DFT results

Formula  Case  Functional  Remark  Result
amorphous indium-gallium oxide (1:5 In:Ga)  O vacancy holding one H (charge 0; as H on metal; the missing O was bonded to 1 In and 3 Ga; nearest metals Ga at 1.9 Å, Ga at 2.1 Å, In at 2.3 Å, Ga at 2.3 Å and In at 3.5 Å)  HSE06 on r2SCAN geometries  not checked against measurements; a learned potential made the glass; it may ionize in a larger cell; this form is never the stable one in HSE06  root-mean-square width of the entire electron spin resonance spectrum arising from indium, gallium and hydrogen hyperfine interactions 133.3 mT; standard deviation σ of the entire In, Ga and H hyperfine pattern in ESR after removing the nucleus with the largest contribution 11.1 mT; spin PR (fraction of the ~180-atom supercell) 0.024
InGaZnO4 in a low-density amorphous state at 5.53 g/cm³  O vacancy holding one H (charge 0; as H on metal; the missing O was bonded to 1 In and 2 Ga; nearest metals Ga at 1.7 Å, In at 2.3 Å, Ga at 2.5 Å, Ga at 3.5 Å and Zn at 3.6 Å)  DFT (r2SCAN)  not checked against measurements; a learned potential made the glass; it may ionize in a larger cell; this form is never the stable one in HSE06  root-mean-square width of the entire electron spin resonance spectrum arising from indium, gallium and hydrogen hyperfine interactions 351.5 mT; standard deviation σ of the entire In, Ga and H hyperfine pattern in ESR after removing the nucleus with the largest contribution 20.1 mT; spin PR (fraction of the ~170-atom supercell) 0.049
amorphous In-Ga-Zn-O (In:Ga:Zn = 1:2:1)  O vacancy holding two H (charge +1; as H2; the missing O was bonded to 1 In, 1 Ga and 1 Zn; nearest metals Ga at 2.0 Å, Zn at 2.0 Å, In at 2.9 Å, Ga at 3.1 Å and Ga at 3.2 Å)  HSE06 on r2SCAN geometries  not checked against measurements; a learned potential made the glass; this form is never the stable one in HSE06  root-mean-square width of the entire electron spin resonance spectrum arising from indium, gallium and hydrogen hyperfine interactions 85.0 mT; standard deviation σ of the entire In, Ga and H hyperfine pattern in ESR after removing the nucleus with the largest contribution 11.7 mT; spin PR (fraction of the ~170-atom supercell) 0.028
amorphous In-Ga-Zn-O (In:Ga:Zn = 1:3:6)  O vacancy holding one H (charge 0; as H on metal; the missing O was bonded to 4 Zn; nearest metals Zn at 2.0 Å, Zn at 2.0 Å, Zn at 2.0 Å, Zn at 2.2 Å and Zn at 3.2 Å)  HSE06 on r2SCAN geometries  not checked against measurements; a learned potential made the glass; it may ionize in a larger cell; this form is never the stable one in HSE06  root-mean-square width of the entire electron spin resonance spectrum arising from indium, gallium and hydrogen hyperfine interactions 2.7 mT; standard deviation σ of the entire In, Ga and H hyperfine pattern in ESR after removing the nucleus with the largest contribution 2.0 mT; spin PR (fraction of the ~150-atom supercell) 0.043
amorphous In-Ga-Zn-O (In:Ga:Zn = 2:1:3)  O vacancy (charge +1; the missing O was bonded to 2 In and 2 Zn; nearest metals Zn at 2.0 Å, In at 2.0 Å, In at 2.4 Å, Zn at 2.8 Å and In at 3.4 Å)  HSE06 on r2SCAN geometries  not checked against measurements; a learned potential made the glass; it may ionize in a larger cell; this form is never the stable one in HSE06  root-mean-square width of the entire electron spin resonance spectrum arising from indium, gallium and hydrogen hyperfine interactions 465.4 mT; standard deviation σ of the entire In, Ga and H hyperfine pattern in ESR after removing the nucleus with the largest contribution 20.1 mT; spin PR (fraction of the ~160-atom supercell) 0.037
amorphous In-Ga-Zn-O (In:Ga:Zn = 2:1:1)  O vacancy (charge +1; the missing O was bonded to 2 In and 1 Ga; nearest metals Ga at 1.8 Å, In at 2.1 Å, In at 2.4 Å, In at 2.8 Å and Ga at 3.4 Å)  HSE06 on r2SCAN geometries  not checked against measurements; a learned potential made the glass; this form is never the stable one in HSE06  root-mean-square width of the entire electron spin resonance spectrum arising from indium, gallium and hydrogen hyperfine interactions 217.8 mT; standard deviation σ of the entire In, Ga and H hyperfine pattern in ESR after removing the nucleus with the largest contribution 19.1 mT; spin PR (fraction of the ~170-atom supercell) 0.050
amorphous gallium-zinc oxide (2:1 Ga:Zn)  O vacancy (charge +1; the missing O was bonded to 2 Ga and 1 Zn; nearest metals Zn at 1.6 Å, Ga at 1.7 Å, Ga at 2.7 Å, Ga at 3.2 Å and Ga at 3.5 Å)  LAK on r2SCAN geometries  not checked against measurements; a learned potential made the glass; this form is never the stable one in HSE06  root-mean-square width of the entire electron spin resonance spectrum arising from indium, gallium and hydrogen hyperfine interactions 96.1 mT; standard deviation σ of the entire In, Ga and H hyperfine pattern in ESR after removing the nucleus with the largest contribution 1.6 mT; spin PR (fraction of the ~170-atom supercell) 0.034
amorphous Ga2O3  O vacancy (charge +1; the missing O was bonded to 2 Ga; nearest metals Ga at 1.9 Å, Ga at 2.9 Å, Ga at 3.1 Å, Ga at 3.4 Å and Ga at 3.5 Å)  DFT (r2SCAN)  not checked against measurements; a learned potential made the glass; this form is never the stable one in HSE06  root-mean-square width of the entire electron spin resonance spectrum arising from indium, gallium and hydrogen hyperfine interactions 189.8 mT; standard deviation σ of the entire In, Ga and H hyperfine pattern in ESR after removing the nucleus with the largest contribution 2.2 mT; spin PR (fraction of the ~180-atom supercell) 0.015
amorphous In-Ga-Zn-O (In:Ga:Zn = 1:3:2)  O vacancy holding one H (charge 0; as H on metal; the missing O was bonded to 3 Ga; nearest metals Ga at 1.9 Å, Ga at 1.9 Å, Ga at 2.0 Å, Ga at 3.3 Å and Ga at 3.3 Å)  HSE06 on r2SCAN geometries  not checked against measurements; a learned potential made the glass; it may ionize in a larger cell; this form is never the stable one in HSE06  root-mean-square width of the entire electron spin resonance spectrum arising from indium, gallium and hydrogen hyperfine interactions 150.4 mT; standard deviation σ of the entire In, Ga and H hyperfine pattern in ESR after removing the nucleus with the largest contribution 29.6 mT; spin PR (fraction of the ~170-atom supercell) 0.023
amorphous In-Ga-Zn-O (In:Ga:Zn = 1:4:1)  O vacancy (charge +1; the missing O was bonded to 3 Ga; nearest metals Ga at 1.8 Å, Ga at 2.0 Å, Ga at 2.2 Å, Zn at 2.9 Å and Ga at 2.9 Å)  LAK on r2SCAN geometries  not checked against measurements; a learned potential made the glass; it may ionize in a larger cell; this form is never the stable one in HSE06  root-mean-square width of the entire electron spin resonance spectrum arising from indium, gallium and hydrogen hyperfine interactions 85.8 mT; standard deviation σ of the entire In, Ga and H hyperfine pattern in ESR after removing the nucleus with the largest contribution 16.2 mT; spin PR (fraction of the ~170-atom supercell) 0.039
amorphous Ga-Zn oxide (Ga:Zn = 1:5)  O vacancy holding one H (charge 0; as H on metal; the missing O was bonded to 4 Zn; nearest metals Zn at 1.8 Å, Zn at 1.8 Å, Zn at 2.2 Å, Zn at 2.7 Å and Zn at 3.3 Å)  HSE06 on r2SCAN geometries  not checked against measurements; a learned potential made the glass; it may ionize in a larger cell; this form is never the stable one in HSE06  root-mean-square width of the entire electron spin resonance spectrum arising from indium, gallium and hydrogen hyperfine interactions 3.8 mT; standard deviation σ of the entire In, Ga and H hyperfine pattern in ESR after removing the nucleus with the largest contribution 0.7 mT; spin PR (fraction of the ~150-atom supercell) 0.045
amorphous In-Ga-Zn-O (In:Ga:Zn = 5:1:6)  interstitial H (charge 0; as H on metal; nearest metals Zn at 1.7 Å, Zn at 1.8 Å, Ga at 2.9 Å, In at 3.0 Å and Zn at 3.1 Å)  HSE06 on r2SCAN geometries  not checked against measurements; a learned potential made the glass; the structure isn't a minimum in HSE06; this form is never the stable one in HSE06  root-mean-square width of the entire electron spin resonance spectrum arising from indium, gallium and hydrogen hyperfine interactions 16.2 mT; standard deviation σ of the entire In, Ga and H hyperfine pattern in ESR after removing the nucleus with the largest contribution 10.2 mT; spin PR (fraction of the ~160-atom supercell) 0.056
amorphous gallium-zinc oxide (1:1 Ga:Zn)  O vacancy holding one H (charge 0; as H on metal; the missing O was bonded to 2 Ga and 1 Zn; nearest metals Ga at 1.9 Å, Ga at 1.9 Å, Zn at 2.0 Å, Ga at 3.6 Å and Ga at 3.6 Å)  DFT (r2SCAN)  not checked against measurements; a learned potential made the glass; it may ionize in a larger cell; this form is never the stable one in HSE06  root-mean-square width of the entire electron spin resonance spectrum arising from indium, gallium and hydrogen hyperfine interactions 139.4 mT; standard deviation σ of the entire In, Ga and H hyperfine pattern in ESR after removing the nucleus with the largest contribution 22.1 mT; spin PR (fraction of the ~160-atom supercell) 0.029
amorphous In-Ga oxide (In:Ga = 1:1)  O vacancy holding one H (charge 0; as H on metal; the missing O was bonded to 3 Ga; nearest metals Ga at 1.8 Å, In at 2.0 Å, Ga at 2.7 Å, Ga at 3.3 Å and Ga at 3.4 Å)  HSE06 on r2SCAN geometries  not checked against measurements; a learned potential made the glass; this form is never the stable one in HSE06  root-mean-square width of the entire electron spin resonance spectrum arising from indium, gallium and hydrogen hyperfine interactions 105.8 mT; standard deviation σ of the entire In, Ga and H hyperfine pattern in ESR after removing the nucleus with the largest contribution 59.8 mT; spin PR (fraction of the ~180-atom supercell) 0.039